crystal	space group	case	theory	remark	result
Pca2_1 HfO2 (011) slab in vacuum (8 cation layers)	-	polar axis [001], Cl-substituted surfaces, 1 O per 37 Å² on each face exchanged for 2 Cl apiece	r²SCAN+rVV10	not checked against measurements; it may have no barrier to the lower form; only metastable	mean QTAIM charge of the cations in cation plane 1 from the surface at the positive end of the polarization 2.57 e; mean QTAIM charge of the cations in cation plane 2 from the surface at the positive end of the polarization 2.64 e; mean QTAIM charge of the cations in cation plane 3 from the surface at the positive end of the polarization 2.66 e; mean QTAIM charge of the cations in cation plane 4 from the surface at the positive end of the polarization 2.66 e; mean QTAIM charge of the cations in cation plane 5 from the surface at the positive end of the polarization 2.66 e; mean QTAIM charge of the cations in cation plane 6 from the surface at the positive end of the polarization 2.66 e
rhombohedral ZnInGaO4	R3m	Mg interstitial defect (Mg_{i}), ordered approximant, +2 charged defect, excl. free-carrier scattering, directional avg.	HSE06 (partly with r²SCAN force constants) + T-matrix and Boltzmann transport	the same calculation in r2SCAN missed its lab check on dopants that give free carriers; the defect's scattering is probably a little low; the real, disordered material conducts heat much less well	lattice contribution to the thermal conductivity at 300 K with 1 × 10¹⁷ defects per cm³ 25.4 W/(m·K); κ_lat(300 K) at a defect concentration of 1×10¹⁸ cm⁻³ 25.3 W/(m·K); k_L (300 K, defect conc. 1e19 cm⁻³) 24.4 W/(m·K); lattice thermal conductivity at 300 K for a defect concentration of 1 × 10²⁰ cm⁻³ 20.0 W/(m·K); κ_L at 300 K with 1 × 10²¹ defects/cm³ 11.9 W/(m·K)
an adlayer of CH3C on Mo/Si-terminated tetragonal MoSi2(110)	-	1.25 nm² cell	RPBE//rev-vdW-DF2	not checked against measurements; the surface itself rearranges	ΔE_f per adsorbate at 8.8 nm^-2 vs. CH4(g) and H2(g), mean 2.95 eV; ΔE_f per adsorbate at 9.6 nm^-2 vs. CH4(g) and H2(g), mean 3.13 eV; ΔE_f per adsorbate at 10.4 nm^-2 vs. CH4(g) and H2(g), mean 3.29 eV
hydrogen-terminated Si(001)-2×1 surface with SB steps in the rebonded configuration	-	reaction Ge2H6(g) + H* → GeH3* + GeH4(g) (exchange with a surface group; the molecule's Ge atom gives one of its own H atoms to the leaving group, and takes the surface's) at a surface Si atom that is rebonded to a step, 4.73 nm² slab cell	r²SCAN+rVV10	-	zero-point vibrational energy (ZPVE) correction to the adsorption energy of the reactant before it reacts 0.01 eV; ZPE contribution to the overall reaction energy, with reactants and products both at infinite separation -0.02 eV
Ir	Fm-3m	free-standing 1.11 nm thick (111) film, 5 atomic layers, with 7.8 F atoms/nm² adsorbed in an ordered layer on the top face	r2SCAN meta-GGA	-	relaxed interlayer spacing d_1,2 (layers numbered from the top) 2.162 Å; relaxed interlayer spacing d_2,3 (layers numbered from the top) 2.232 Å; relaxed interlayer spacing d_3,4 (layers numbered from the top) 2.217 Å
(0001) surface of ruthenium with every fcc hollow occupied by one hydrogen atom	-	surface Ru atom (bonded to 3 H and 9 Ru, and to C of the adsorbate; 0.7 Å above the adsorbate-free surface's top heavy atom) beside intact adsorbed 1,3-dimethylimidazol-2-ylidene, at a coverage of 0.99/nm²	RPBE ΔSCF on r²SCAN+rVV10 geometries	its lab check passed, but had no case like this; at best metastable, as a reacted form is lower	binding energy of the Ru 3d5/2 photoemission line (zero at the Fermi level, calibrated using one measured line) 279.96 eV; Ru 3d5/2 core-level shift with respect to the substrate line -0.03 eV
formation of OsO3(NH2)(OH) from OsO4 and NH3 via gas-phase addition	-	-	CCSD(T)//ωB97X-D3(BJ)	not checked against measurements	H(products) − H(reactants) at 298 K 74.0 kJ/mol
interstitial C at a high-Σ asymmetric grain boundary in bcc Mo (Σ75, (3 -4 0)/(2 -11 10), 52.2°)	-	ML-potential energy ranking 118 of 140 (1 = lowest energy), solute loading 0.67 atoms per nm²	LAK + Landauer transport	the same calculation in r2SCAN missed its lab check on pure metals' clean boundaries	additional specific resistance due to the solute 0.018 fΩ m²; AR 1.02 fΩ m²; mean electron reflection probability for incidence from the (3 -4 0) grain 54.0 %; mean electron reflection probability for incidence from the (2 -11 10) grain 53.2 %; Landauer conductance per unit area 0.5271 ×10¹⁵ S/m²
4H-SiC	-	B-F pair (B_{C}–F_{i}), 4H polytype, charge +1, spin 1/2, on the quasi-cubic site of C, about Cs symmetry, nucleus: F with 1 B at 1.43 Å and 1 Si at 1.68 Å, part of the defect, 1.43 Å from the atom with the most spin	PBEsol on HSE06 geometries	in a test radical the isotropic part was over 25% off the all-electron value	isotropic ¹⁹F hyperfine coupling constant 100 MHz; b(¹⁹F) in A∥ = a + 2b 62.7 MHz
hydroxylated α-cristobalite SiO2(101) with 4.9 single silanols per nm²	-	reaction O-MoCl4* + HCOOH → O-MoCl3(O2CH)* + HCl (co-reactant's ligand exchange; following O-H* + MoCl5 → O-MoCl4* + HCl; the grafted Mo is bonded to one O of the surface), 1.63 nm² slab cell	r²SCAN+rVV10	not checked against measurements	E_ads before reaction (negative = bound) -0.94 eV; overall reaction energy, from separated reactants to separated products -0.18 eV; energy of reaction from isolated reactants to adsorbed products, before any product desorbs -0.24 eV
toluene adsorbed on bare Cu(111)	-	molecular adsorption, coverage 1.14 nm⁻²	vdW-DF2	the same calculation in r2SCAN+rVV10 missed its lab check	adsorbate binding energy E_b (more negative = stronger binding) -0.53 eV
amorphous Al2O3 with 7.2 OH per nm²	-	bis(ethylbenzene)molybdenum adsorbed on a full inhibitor layer of ethanol (bound by EtOH + OH* → C2H5O* + H2O; 5.4 per nm²), less one molecule per cell,, 1.11 nm² cell	r²SCAN+rVV10	not checked against measurements; crowded by its periodic images; one patch of a glass that a learned potential made; the slab has a lower form	energy change on adsorption of the intact molecule (negative if bound) -0.95 eV
Mo atom inserted into amorphous Al2O3	-	charge state +2, averaged over the lowest-energy site in each cell	r2SCAN meta-GGA	a learned potential made the glass	QTAIM charge of Mo 1.38 e; total magnetic moment 3.5 μ_B
Ti(HCl)(NH)Cl2 adsorbed on TiN(100) exposing both N and Ti atoms	-	-	r²SCAN+rVV10//rev-vdW-DF2	the same calculation in rev-vdW-DF2 missed its lab check; some starts fell apart, so it may be short-lived	formation energy referenced to solid Ti and gas-phase HCl, NH3 and H2 -6.13 eV
W(110) surface carrying 7.1 adsorbed fluorine atoms per nm², with no termination before adsorption	-	reaction 1/2 F2(g) → F(surface), lateral cell area of 0.85 nm²	r²SCAN+rVV10	this method missed its lab check	average reaction energy from zero to this coverage -4.22 eV; coverage-averaged reaction energy, 4.7 nm⁻² → this coverage -4.28 eV
ZB GaAs	-	Ga-on-As antisite defect (Ga_{As}), charge -1, spin 1/2, about C3v symmetry, nucleus: Ga with 3 As at 2.45 to 2.46 Å and 1 Ga at 2.55 Å, 2.55 Å from the atom with the most spin	HSE06 hybrid DFT	the isotropic part lacks core polarization	principal value of A(⁶⁹Ga) closest to zero 466 MHz; intermediate-magnitude principal value of the ⁶⁹Ga hyperfine tensor 466 MHz; ⁶⁹Ga principal hyperfine coupling constant (largest in magnitude) 677 MHz